Ba-Pt-Sn compound Ba2Pt2Sn (Immm); DFT-r2SCAN; plasma energy: 3.81 eV; √⟨v_F²⟩: 5.48 ×10⁵ m/s; λ × ρ0: 20.2 ×10⁻¹⁶ Ω m²; smallest principal plasma frequency: 1.61 eV; Drude plasma energy (maximum over directions): 5.22 eV; product of resistivity and electron mean free path along the most favourable axis: 11.9 ×10⁻¹⁶ Ω m²
NbTeI3 (P2/c); r2SCAN+rVV10; Nb 4d PDOS per atom integrated over occupied states: 4.1; VBM-referenced center of mass of the occupied Nb 4d partial DOS: -2.62 eV; Te 5s PDOS per atom integrated over occupied states: 1.9; VBM-referenced center of mass of the occupied Te 5s partial DOS: -11.12 eV; Te 5p PDOS per atom integrated over occupied states: 3.9; VBM-referenced center of mass of the occupied Te 5p partial DOS: -2.93 eV